First-principles data

When a neutral U vacancy (V$_{U}$) in U$_{2}$W [I4/mmm] (tungsten-rich, 27 atoms/cell) is calculated with DFT-r2SCAN, the ΔE$_{f}$ is 2.48 eV. When a neutral Ca-on-Sn antisite in CaLaInSn [F-43m] (32-atom cell, from the pure elements) is calculated with r2SCAN+SOC (remark: doubtful), the ΔE$_{f}$ is 0.62 eV. We ran r2SCAN+rVV10 on a neutral O interstitial in Ti2WCu [P4/mmm] (32-atom cell, from the pure elements) and found that its ΔE$_{f}$ is -4.00 eV. We ran vdW-DF-C09 on a neutral W-on-Ir antisite defect (W$_{Ir}$) (next to 12 Ir) in WIr$_{7}$ [Fm-3m] (tungsten-rich, 32 atoms/cell) (remark: doubtful: it includes the strain energy of another functional's geometry) and found that its ΔE$_{f}$ is -1.23 eV.